First-principles data

| Compound | System | Method | Result |
|---|---|---|---|
| the gas-phase ligand exchange MoOCl4 + In(CH3)3 → MoO(CH3)Cl3 + In(CH3)2Cl | - | ωB97X-D3(BJ) | Mo–Cl bond distance (reacting bond, first reactant) 2.27 angstrom; Mayer bond order of the reacting Mo-Cl bond in the first reactant 1.09; Mo Hirshfeld charge (first reactant) 0.82 e; R_In–C (reacting bond in reactant 2) 2.15 angstrom; Mayer bond order (MBO) of the reactive In–C bond in the second reactant 1.03; net atomic charge of In in the second reactant from Hirshfeld analysis 0.60 e |
| reactant adduct in the vapor-phase ligand-exchange step MoH(O)2Cl + AlH3 → MoH2(O)2 + AlH2Cl | total electron spin 0 | ωB97X-D3(BJ) | molybdenum–chlorine distance for the bond that the reaction cleaves 2.24 angstrom; Mayer bond order of the Mo–Cl bond broken in the reaction 1.07; aluminum–hydrogen distance for the bond that the reaction cleaves 1.72 angstrom; Mayer bond order of the Al–H bond broken in the reaction 0.50; Mo–H separation for the bond created by the reaction 2.02 angstrom; Mayer bond order for the molybdenum–hydrogen bond established in the course of the reaction 0.41 |
| the transition state of the gas-phase insertion MoOCl3 + SiF2 → MoO(SiClF2)Cl2 | doublet path, step 2 of 2 | ωB97X-D3(BJ) | molybdenum–chlorine distance for the bond that the reaction cleaves 2.78 angstrom; Mayer bond order of the Mo–Cl bond broken in the reaction 0.35; Mo–Si separation for the bond created by the reaction 2.45 angstrom; Mayer bond order for the molybdenum–silicon bond established in the course of the reaction 0.96; Si–Cl separation for the bond created by the reaction 2.10 angstrom; Mayer bond order for the silicon–chlorine bond established in the course of the reaction 0.98 |